Simulation summary

According to DFT (r2SCAN), NTiZr2 (P63/mmc, no. 194) has a N(E) within ~0.2 eV of EF of 0.749 states/eV per atom.
According to vdW-DF-cx, gamma-AlTi (P4/mmm, no. 123) (at p = 2 GPa) has a N(E) within ~0.2 eV of EF of 0.898 states/eV per atom, a mean Fermi speed of 3.698 10⁵ m/s, a Drude ħω_p (rms average over x, y and z) of 4.940 eV, an in-plane Drude plasma frequency of 5.118 eV, a free-carrier plasma energy in the c direction of 4.563 eV and a mean ρ0 × λ over crystal directions of 8.623 10⁻¹⁶ Ω m².
According to DFT-PBEsol, Al2BP3 (I-4m2, no. 119) (uniaxially strained by -1% along [100]) has an electron effective mass m* of 0.32 mₑ.
According to DFT-PBE, cubic diamond (C) (at p = 12 GPa) has a bulk modulus B of 477 GPa. In experiments on C (diamond, Fd-3m) at ambient pressure, the bulk modulus is 442 GPa (isothermal).